First-principles data

| Crystal | Space group | Case | Functional | Remark | Result |
|---|---|---|---|---|---|
| Sr2BiF2 | I4/mmm | neutral Sr vacancy, 25-atom cell | r2SCAN | - | density of states within about 0.4 eV of the Fermi level 0.172 states/eV per atom |
| Mg4AlSn | P4/mmm | neutral missing Sn atom (v_Sn), 24-site supercell | mTASK | - | density of states within about 0.4 eV of the Fermi level 0.300 states/eV per atom |
| La2Au4AgGe3 | P-4m2 | - | r²SCAN-L | - | density of states within about 0.4 eV of the Fermi level 0.431 states/eV per atom |
| CoAl5 | I4/mcm | neutral missing Al atom (v_Al) (9-fold site), 24-site supercell | PBEsol | - | density of states within about 0.4 eV of the Fermi level 0.365 states/eV per atom |
| ScZn2 | P-62m | - | PBEsol | - | density of states within about 0.4 eV of the Fermi level 0.542 states/eV per atom |
| RhCuAl2 | Fm-3m | neutral missing Al atom (v_Al), 32-site supercell | r²SCAN+SOC | - | density of states within about 0.4 eV of the Fermi level 0.350 states/eV per atom |
| CePd2Al8 | C2/m | - | PBEsol | - | density of states within about 0.4 eV of the Fermi level 1.029 states/eV per atom; spin polarisation near the Fermi level 33.61 %; largest spin moment on one atom 0.476 μB |
| MoSi2-type Au2Al | I4/mmm | Pt substituting for Al, 1 in 9 | HSEsol | - | density of states within about 0.4 eV of the Fermi level 0.215 states/eV per atom |
| Ta6NbN7 | Amm2 | neutral N vacancy (site 4 of 4), 28-atom cell | PBEsol | - | density of states within about 0.4 eV of the Fermi level 0.209 states/eV per atom |
| Mg14CuAl | P-6m2 | neutral missing Mg atom (v_Mg) (next to 2 Cu and 10 Mg), 48-site supercell | HSE06 | - | density of states within about 0.4 eV of the Fermi level 0.298 states/eV per atom |
| NbIr | P4/mmm | Mo at the Nb position (Mo_Nb), 1/16 substitution | HSE06 | - | density of states within about 0.4 eV of the Fermi level 0.586 states/eV per atom |
| B2 PdAl | Pm-3m | Ta at the Pd position (Ta_Pd), 1/16 substitution | HSE12s | - | density of states within about 0.4 eV of the Fermi level 0.278 states/eV per atom |
| AlB2-type ytterbium diboride | - | Ga at the B position (Ga_B), 1/36 substitution | r2SCAN | doubtful | density of states within about 0.4 eV of the Fermi level 3.129 states/eV per atom |
| ZrTe | P-6m2 | Ca substituting for Zr, 25% Ca | r²SCAN+SOC | - | density of states within about 0.4 eV of the Fermi level 0.674 states/eV per atom |
| Nb3W3Mo | Cm | - | r²SCAN+rVV10 | - | density of states within about 0.4 eV of the Fermi level 0.599 states/eV per atom |
| Mo3Pd13 | Amm2 | Pt at the Pd position (Pt_Pd) (site 1 of 7), 1/26 substitution | HSE06 | - | density of states within about 0.4 eV of the Fermi level 0.565 states/eV per atom |
| Ti5V2C3 | R-3m | O at the C position (O_C) (site 1 of 2), 1/12 substitution | r2SCAN | doubtful: the cells may differ in a second way, such as a distortion that only some of them made, so their differences needn't come from the stated change | density of states within about 0.4 eV of the Fermi level 0.748 states/eV per atom |
| Ag3Cu4 | R3 | Au substituting for Cu (site 1 of 2), 1 in 16 | PBEsol | - | density of states within about 0.4 eV of the Fermi level 0.288 states/eV per atom |
| 9R-BaRuO3 | R-3m | Bi substituting for Ru (site 1 of 2), 1 in 6 | PBEsol | - | density of states within about 0.4 eV of the Fermi level 0.560 states/eV per atom |
| Mg5Pd6Sn | P2/m | Zn at the Pd position (Zn_Pd) (next to 7 Mg, 6 Pd and 1 Sn), 1/12 substitution | PBEsol | - | density of states within about 0.4 eV of the Fermi level 0.357 states/eV per atom |
| Ti2Ta2Co | I4/mmm | neutral Ti-on-Ta antisite, 25-atom cell | r2SCAN | - | density of states within about 0.4 eV of the Fermi level 1.036 states/eV per atom; spin polarisation near the Fermi level 5.51 %; largest spin moment on one atom 1.220 μB |
| Ti2Mo3Si4 | P21/c | As substituting for Si (next to 4 Mo, 1 Si and 4 Ti), 1 in 16 | HSE06 | - | density of states within about 0.4 eV of the Fermi level 0.501 states/eV per atom |
| Zr8In2C3N3 | P-3m1 | neutral missing N atom (v_N) (site 2 of 2), 48-site supercell | HISS | - | density of states within about 0.4 eV of the Fermi level 0.253 states/eV per atom |
| La9In3C2 | P-3m1 | neutral N in an interstitial position (N_i), 28-site supercell | HSEsol | - | density of states within about 0.4 eV of the Fermi level 0.481 states/eV per atom |
| fluorite-type PtSn2 | Fm-3m | Cr substituting for Pt, 1 in 8 | PBEsol | - | density of states within about 0.4 eV of the Fermi level 0.353 states/eV per atom; net spin moment of the cell 3.067 μB; largest spin moment on one atom 2.571 μB |
| CuAgSn2Zn2Mn2Se8 | C2 | - | HSE06 | - | density of states within about 0.4 eV of the Fermi level 0.148 states/eV per atom; spin polarisation near the Fermi level -8.23 %; largest spin moment on one atom 4.507 μB; energy of mixing from CuSnZnMnSe4 and AgSnZnMnSe4 in the I-4 structure 1.882 meV/atom |
| antiperovskite Ni3ZnC | - | Ga at the Zn position (Ga_Zn), 1/8 substitution | r2SCAN | - | density of states within about 0.4 eV of the Fermi level 0.652 states/eV per atom |
| FeRu2Co5Ni2 | Cm | - | r2SCAN | - | density of states within about 0.4 eV of the Fermi level 0.950 states/eV per atom; spin polarisation near the Fermi level -34.44 %; largest spin moment on one atom 2.670 μB |
| vanadium monoboride | Pnma | - | SCAN+rVV10 | doubtful: the cell isn't fully relaxed | density of states within about 0.4 eV of the Fermi level 0.274 states/eV per atom |
| V3Sn | P4/mmm | - | r2SCAN | - | density of states within about 0.4 eV of the Fermi level 0.866 states/eV per atom |
| ordered Hf0.5Zr0.5N | P-6m2 | C at the N position (C_N), with 25% carbon | PBEsol | - | density of states within about 0.4 eV of the Fermi level 0.259 states/eV per atom |
| La3IrO7 | Cmcm | Pt at the Ir position (Pt_Ir), 1/4 substitution | r2SCAN | - | density of states within about 0.4 eV of the Fermi level 0.183 states/eV per atom; spin polarisation near the Fermi level -70.50 %; net spin moment of the cell 7 μB; largest spin moment on one atom 1.082 μB |